{"compound": "Na2MnF6", "space_group": "P-31m", "system": "spin-paired calculation", "method": "PBEsol+U", "remark": "doubtful: it includes the strain energy of another functional's geometry", "energy relative to the FM-initialized state [meV per Mn atom]": 3413}
{"compound": "ZrWN2", "space_group": "P-6", "method": "PET-OMat-S (machine-learned potential)", "average volume per atom [Å³/atom]": 11.9}
{"compound": "VO", "space_group": "P4/nmm", "method": "r2SCAN+rVV10", "remark": "doubtful: it includes the strain energy of another functional's geometry", "formation enthalpy [eV per atom]": -1.94, "measured": "VO (Fm-3m): formation enthalpy -100 kcal/mol (298 K)"}
{"compound": "Mo2Ru7Co3", "space_group": "Pm", "method": "HSE06 hybrid DFT", "remark": "doubtful: it includes the strain energy of another functional's geometry", "formation enthalpy [eV per atom]": 0.09}
{"compound": "Y5Ti3N8", "space_group": "R-3m", "system": "-1.6% uniaxial strain along [1-100]", "method": "r2SCAN meta-GGA", "average volume per atom [Å³/atom]": 12.3}
{"compound": "Sc2TiO5", "space_group": "Cmcm", "system": "+0.8% biaxial strain in the (001) plane", "method": "r2SCAN meta-GGA", "maximum first-shell bond length around scandium [Å]": 2.240, "strain perpendicular to the (001) plane [%]": -0.525}
{"compound": "SbB3N4", "space_group": "Cm", "method": "ωB97X", "theoretical bandgap [eV]": 4.77}
{"compound": "HfSiSe", "space_group": "P4/nmm", "system": "+2% (100) biaxial strain", "method": "r2SCAN meta-GGA", "remark": "doubtful", "elastic strain energy [meV per atom]": 7.769}
{"compound": "KNiO6I", "space_group": "P312", "method": "DFT-LDA", "me* [mₑ]": 2.83}
{"compound": "In3Ga3N5As", "space_group": "P3m1", "method": "SevenNet-0 (machine-learned potential)", "average volume per atom [Å³/atom]": 15.8}
{"compound": "CaY2Au2AgIn3", "space_group": "Imm2", "method": "DFT (PBEsol)", "theoretical bandgap [eV]": 0.00}
{"compound": "Ag2AuAl", "space_group": "P4/mmm", "method": "MS1", "formation enthalpy [eV per atom]": -0.13}
{"compound": "Ir2Si", "space_group": "P-62m", "method": "SevenNet-0 (machine-learned potential)", "lowest q = 0 optical phonon frequency ν_opt (minus sign if imaginary) [1/cm]": -93.67}
{"compound": "PrAgAl3", "space_group": "I4mm", "system": "+0.75% (100) biaxial strain", "method": "PET-OMat-S (machine-learned potential)", "elastic strain energy [meV per atom]": 0.968, "average of the two in-plane principal stresses (tension taken as positive) [GPa]": 0.983}
{"compound": "MgGe2O5", "space_group": "Cmcm", "method": "DFT-LDA", "me* [mₑ]": 0.30}
{"compound": "CdAl4Sb4Se", "space_group": "R3m", "system": "-2.4% uniaxial strain along [11-20]", "method": "TASK", "me* [mₑ]": 0.21}
{"compound": "Fe2Sb3", "space_group": "R-3c", "system": "-0.75% biaxial strain in the (0001) plane", "method": "rVV10", "remark": "doubtful", "average volume per atom [Å³/atom]": 20.1}
{"compound": "Ga2AlAsSe3", "space_group": "Cm", "method": "DFT (PBEsol)", "me* [mₑ]": 0.10}
{"compound": "CsRbK2Ca4Bi4", "space_group": "I4mm", "method": "HSE06 hybrid DFT", "formation enthalpy [eV per atom]": -0.81}
{"compound": "Fe4PtPd3", "space_group": "P4/mmm", "method": "DFT (PBEsol)", "density of states within about 0.2 eV of the Fermi energy [states/eV per atom]": 0.630, "spin polarisation of the electronic states near the Fermi level [%]": -52.04, "largest on-site spin moment [μ_B]": 2.944}
{"compound": "In4Ta2O11", "space_group": "P-1", "method": "DFT (PBEsol)", "average volume per atom [Å³/atom]": 12.5}
{"compound": "LaH3", "space_group": "P63/mmc", "method": "HSE06 hybrid DFT", "theoretical bandgap [eV]": 1.11, "measured": "LaH3 (Fm-3m): optical gap 1.87 eV"}
{"compound": "Re6CoNi", "space_group": "P-6m2", "method": "MACE-MPA-0 (machine-learned potential)", "compression modulus [GPa]": 328}
{"compound": "Sr2CaCl6", "space_group": "C2/m", "method": "DFT (PBEsol)", "remark": "without LO-TO splitting", "maximum zone-center phonon frequency (no LO-TO splitting) [1/cm]": 282}